Calculations on an orthorhombic (Pca2_1) Hf₀.₅Zr₀.₅O₂(001) ferroelectric capacitor with Mo(110) electrodes at zero bias (8 cation planes thick, ordered alloy, bcc Mo strained to fit the film, abrupt single-domain model, polarization counted from cubic fluorite, with W in place of all the outermost cations and 1 O added for each outermost cation at its top interface, polarized toward the top interface, planes counted from the interface that the polarization points away from) with r2SCAN+rVV10 (remark: not checked against measurements) yield a cation ⟨q_Bader⟩ in cation layer 7 of 2.66 e and a cation ⟨q_Bader⟩ in cation layer 8 of 2.15 e.